First-principles data

RPBE//rev-vdW-DF2 predicts that the reaction CH3C* + O* → CH2C* + OH* on Ru(10-11) (remark: not checked against measurements) has a reaction energy with each species adsorbed separately of 0.81 eV.
rev-vdW-DF2 on r²SCAN+rVV10 geometries gives Cs/1H-WS$_{2}$ free-standing monolayer with one S2 double vacancy, both S atoms of a column removed (one Cs atom) (remark: not checked against measurements) an activation energy for penetration of the sheet from the site where it lands of 10.42 eV.
HSE06 on r²SCAN geometries gives a Zn atom (neighbours O at 1.99, 2.00, 2.04 and 2.06 Å; nearest metal Zn at 3.05 Å; 3.54 Å from the defect) at interstitial H (charge +1; as a hydroxyl; nearest metals Zn at 2.5 Å, In at 2.6 Å, Ga at 2.6 Å, In at 3.3 Å and Ga at 3.4 Å) in amorphous multicomponent oxide with In, Ga and Zn cations in a mole ratio of 4:2:3 (remark: such values missed their lab check; a learned potential made the glass; includes a lasting rearrangement of the glass) a ⁶⁷Zn quadrupolar coupling constant C_Q of 35.8 MHz and an asymmetry parameter η of the electric field gradient tensor of 0.23.
r²SCAN+rVV10//rev-vdW-DF2 gives the reaction CH* → C* + H* on Al-terminated Al3Ta(110) (remark: not checked against measurements) a reaction energy with each species adsorbed separately of 1.28 eV.
r²SCAN+rVV10//rev-vdW-DF2 predicts that an adlayer of EtCp on Ni-terminated δ-Ni2Si(100) (axes b < a < c) (1.57 nm² of surface per periodic cell) (remark: not checked against measurements; lies above a mixture of thinner and denser layers in rev-vdW-DF2) has an average formation energy per adsorbate at a coverage of 3.2 nm⁻², relative to gas-phase CH$_{4}$ and H$_{2}$ of 6.96 eV.
HSE06 at r²SCAN's lattice predicts that F on C's site next to P on C's site in 4H-SiC (P63mc) (4H polytype, charge +1, C1 symmetry) has a F–Si bond length at the defect of 1.630 angstrom.
RPBE//r²SCAN+rVV10 predicts that the removal of one surface atom as SiCl4(g) on initially bare Si0.5Ge0.5(100), with buckled dimers (p(2×2)), after adsorbing 6.5 HCl per nm² (simulation cell with a 1.23 nm² cross-section parallel to the surface) (remark: not checked against measurements; a rebuilt layer, which a real surface needn't reach; an upper bound; one random arrangement of the alloy) has an energy of removal at the most favourable site found, using surface ligands where any are needed of 1.18 eV.
RPBE//r²SCAN+rVV10 predicts that the ligand transfer F* + Al(CH3)3 → CH3* + AlF(CH3)2, which hands CH3 to a top Ga atom (originally bonded to 3 F and 2 O; already with 2 CH3 in place of as many F; already 2.8 Å from its original site) on fluorinated β-Ga2O3(010), with 11.6 F per nm² (1.37 nm² cell) (remark: r2SCAN+rVV10 missed its lab check on barriers; a barrierless path may exist; a higher saddle may lie on the way; a lower path may exist; a surface atom is also pulled from its site; other bonds change too; the surface is metastable, as it has a lower form) has a maximum energy climb along the path through desorption, from any state to a later one of 1.24 eV.
PBEsol predicts that wurtzite Al$_{0.75}$Sc$_{0.25}$N alloyed with Zn and Hf at 2.08% and 2.08% of the cation sites, respectively (0 GPa, Al$_{34}$Sc$_{12}$HfZnN$_{48}$ quasirandom supercell, single configuration, one polar domain) (remark: the same calculation in r2SCAN+rVV10 missed its lab check) has a piezoelectric strain constant d$_{33}$ of 18.7 pm/V, a piezoelectric strain constant d$_{31}$ of -7.0 pm/V, a piezoelectric strain constant d$_{15}$ of -3.1 pm/V and a d$_{33}$,f of a substrate-clamped film along the c axis of 10.62 pm/V.
r2SCAN gives off-center substitutional O at the Si site in pentatitanium trisilicide (P6$_{3}$/mcm) (remark: not checked against measurements) a formation energy relative to the most stable O site in the extreme Ti-rich limit, where a native defect has zero formation energy of 1.96 eV, a formation energy relative to the most stable O site in the extreme Si-rich limit, where a native defect has zero formation energy of 4.57 eV and a formation energy relative to the most stable O site, at the midpoint of the chemical potential range of 3.27 eV.
r²SCAN molecular dynamics predicts that one impact of a neutral 15 eV Ar atom on rearranged form of amorphous SiO2 with F (incident along the normal, aimed at a point 0.1 Å from the middle of the widest gap between the top atoms, on a line that passes 1.84 Å from F 0.5 Å below the top and 1.56 Å from O 1.2 Å below the top, slab at 0 K) (remark: not checked against measurements; one trajectory, not a mean; a learned potential made the glass) has a final number of broken substrate bonds of 0.00.
a collision-limit estimate on PBE0-D3(BJ) predicts that the gas-phase reaction Ta(OMe)5 → Ta(OMe)4 + OMe (remark: not checked against measurements) has a log10 of an upper bound on the high-pressure rate constant in s⁻¹ at 200 °C of -25.2, a log10 of an upper bound on the high-pressure rate constant in s⁻¹ at 300 °C of -17.4 and a log10 of an upper bound on the high-pressure rate constant in s⁻¹ at 400 °C of -12.0.
DD-PBE0 on HSE06 geometries gives Ti$_{\mathrm{i}}$ in gallium mononitride (charge +1, spin 3/2, about C3v symmetry, nucleus: N with 4 Ga at 1.96 to 2.03 Å and 1 Ti at 2.38 Å, 2.38 Å from the atom with the most spin, mean of 3 alike) (remark: the ground state is unsure) a ¹⁴N Fermi contact hyperfine constant of 2.77 MHz, a nitrogen-14 anisotropic hyperfine parameter (A∥ − a)/2 of 0.48 MHz, a ¹⁴N NQCC of 0.56 MHz and an integrated spin magnetization in the atom's Voronoi volume of 0.047 electrons.
HSE06 ΔSCF on r²SCAN+rVV10 geometries gives a surface O atom (bonded to H and 3 In; 0.3 Å below the surface's top heavy atom; one of 3 alike) of hydroxylated bixbyite In2O3(111), with 3.4 bridging OH per nm² an O 1s ionization potential (IP, relative to vacuum, aligned to one experimental line) of 536.39 eV and a binding energy offset of the oxygen 1s photoemission peak from the substrate's own peak of 2.57 eV.
harmonic transition-state theory on r²SCAN+rVV10//rev-vdW-DF2 gives CH$_{3}$C(C)O* dissociation to CH$_{3}$CC* + O* at the (111) surface of copper (remark: the same calculation in rev-vdW-DF2 missed its lab check on barriers) a base-10 logarithm of the forward reaction rate constant in s⁻¹ at 200 °C of 1.7, a base-10 logarithm of the forward reaction rate constant in s⁻¹ at 300 °C of 3.6, a base-10 logarithm of the forward reaction rate constant in s⁻¹ at 400 °C of 5.0 and a log10 of the site-normalized backward rate constant in s⁻¹ at unit coverages, 300 °C of 3.6.
rev-vdW-DF2 gives a 3-atom Ru cluster on bare wurtzite ZnO(10-10) (unreacted with the surface) (remark: the same calculation in r2SCAN+rVV10 missed its lab check; the flat form isn't level) an energy of the heaped or upright form less the flat-lying form of 0.71 eV.